Simulation summary

Cr5F13 in C2/m; HSE06; calculated band gap 3.10 eV